Calculated properties

At the AM05 level, hexagonal YRh3Si2 [P6/mmm] shows a density of states N(E) averaged over approximately EF ± 0.2 eV of 0.285 states/eV per atom.

At the GGA-PBEsol level, monoclinic Ru2Nb2C3 [C2/m] ((010) in-plane biaxial strain of +1%) shows a density of states N(E) averaged over approximately EF ± 0.2 eV of 0.383 states/eV per atom, an energy difference ΔE with respect to the unstrained lattice of 2.536 meV atom⁻¹ and an average of the two in-plane principal stresses (tension taken as positive) of 3.749 GPa.

According to OFR2, tetragonal Nb2MoPt [P4/mmm] has a density of states N(E) averaged over approximately EF ± 0.2 eV of 0.903 states/eV per atom and a Fermi-surface average of vF of 3.925 10⁵ m/s.

According to SG4, monoclinic ScWMo4 [C2/m] (uniaxially strained by +2% along [001]) has a density of states N(E) averaged over approximately EF ± 0.2 eV of 0.709 states/eV per atom.

According to optPBE-vdW, rhombohedral BaPdMnGa [R3m] has a density of states N(E) averaged over approximately EF ± 0.2 eV of 0.793 states/eV per atom, a Fermi-surface average of vF of 2.452 10⁵ m/s, a spin polarisation in the vicinity of the Fermi level of -38.62 % and a largest atomic spin magnetic moment of 3.507 μ_B.

According to rev-vdW-DF2, orthorhombic VW2Si6 [Immm] (P = 4 GPa) has a density of states N(E) averaged over approximately EF ± 0.2 eV of 0.299 states/eV per atom.

According to GGA-PBEsol, tetragonal Ti3Au2In [P4/mmm] (P = 8 GPa) has a density of states N(E) averaged over approximately EF ± 0.2 eV of 1.103 states/eV per atom.

At the optB88-vdW level, orthorhombic BaAg2MnS4 [I222] (sheared by +0.75% between the [001] and [100] axes) shows a density of states N(E) averaged over approximately EF ± 0.2 eV of 0.371 states/eV per atom, a spin polarisation in the vicinity of the Fermi level of 87.32 % and a largest atomic spin magnetic moment of 2.942 μ_B.

At the HSE level, VNb3C2N2 [P3m1] shows a density of states N(E) averaged over approximately EF ± 0.2 eV of 0.438 states/eV per atom, a Voigt–Reuss–Hill shear modulus of 171.3 GPa, an isotropic Young's modulus in the Voigt–Reuss–Hill (VRH) scheme of 435.4 GPa, a single-crystal elastic constant C11 of 557.3 GPa, a single-crystal elastic constant C12 of 212.2 GPa and a single-crystal elastic constant C13 of 121.8 GPa.

At the TPSS level, monoclinic Ru2Ni2Ge3Si [Pm] shows a density of states N(E) averaged over approximately EF ± 0.2 eV of 0.342 states/eV per atom.

According to LDA, cubic NiZnAs [F-43m] has a density of states N(E) averaged over approximately EF ± 0.2 eV of 0.391 states/eV per atom and a Fermi-surface average of vF of 7.338 10⁵ m/s.

According to r²SCAN, rhombohedral Ta2W3Nb2 [R-3m] has a density of states N(E) averaged over approximately EF ± 0.2 eV of 0.832 states/eV per atom, a Voigt–Reuss–Hill shear modulus of 60.22 GPa, an isotropic Young's modulus in the Voigt–Reuss–Hill (VRH) scheme of 166.7 GPa, a single-crystal elastic constant C11 of 319.1 GPa, a single-crystal elastic constant C12 of 194.2 GPa and a single-crystal elastic constant C13 of 210.1 GPa.

At the LDA level, AgCu4NiSn2 [Pm] shows a density of states N(E) averaged over approximately EF ± 0.2 eV of 0.385 states/eV per atom.

According to LDA, cubic Y3GeN [Pm-3m] has a density of states N(E) averaged over approximately EF ± 0.2 eV of 0.556 states/eV per atom.

According to HSE, hexagonal HfZrSbP [P-6m2] has a density of states N(E) averaged over approximately EF ± 0.2 eV of 0.192 states/eV per atom, a Voigt–Reuss–Hill shear modulus of 76.08 GPa, an isotropic Young's modulus in the Voigt–Reuss–Hill (VRH) scheme of 190.5 GPa, a single-crystal elastic constant C11 of 192.8 GPa, a single-crystal elastic constant C12 of 81.66 GPa and a single-crystal elastic constant C13 of 97.64 GPa.

At the OFR2 level, Bi2Te3-type In2Te3 (uniaxially strained by +1.5% along [11-20]) shows a density of states N(E) averaged over approximately EF ± 0.2 eV of 0.259 states/eV per atom.

At the r²SCAN level, tetragonal Sn2GePb [I-42d] shows a density of states N(E) averaged over approximately EF ± 0.2 eV of 0.077 states/eV per atom.

According to BLYP, trigonal Hf3CoNi2Si3 [P3m1] (remark: doubtful: the average over energy may be far from the value at the Fermi level itself, and can even change the other way) has a density of states N(E) averaged over approximately EF ± 0.2 eV of 0.549 states/eV per atom.

According to r²SCAN, tetragonal Ba2Cu4Sn3Bi [P-4m2] (+2% (100) biaxial strain, out-of-plane dimension fixed) (remark: doubtful) has a density of states N(E) averaged over approximately EF ± 0.2 eV of 0.523 states/eV per atom.

According to WC, tetragonal Pt2NiAl3 [P-4m2] (P = 8 GPa) has a density of states N(E) averaged over approximately EF ± 0.2 eV of 0.485 states/eV per atom.

According to r²SCAN, monoclinic Ca2N2S [C2/c] (P = 8 GPa) has a density of states N(E) averaged over approximately EF ± 0.2 eV of 0.540 states/eV per atom.

According to vdW-DF-cx, hexagonal BaMgGa4 [P6/mmm] has a density of states N(E) averaged over approximately EF ± 0.2 eV of 0.479 states/eV per atom.

According to r²SCAN+D3(BJ), orthorhombic PtNO2F6 [Cmmm] (P = 8 GPa) has a density of states N(E) averaged over approximately EF ± 0.2 eV of 0.495 states/eV per atom, a spin polarisation in the vicinity of the Fermi level of -91.74 % and a largest atomic spin magnetic moment of 0.458 μ_B.

At the HSE level, CrMnPt4Al2 [P4/mmm] (remark: not the ground state) shows a density of states N(E) averaged over approximately EF ± 0.2 eV of 0.182 states/eV per atom, a spin polarisation in the vicinity of the Fermi level of -4.11 % and a largest atomic spin magnetic moment of 4.323 μ_B.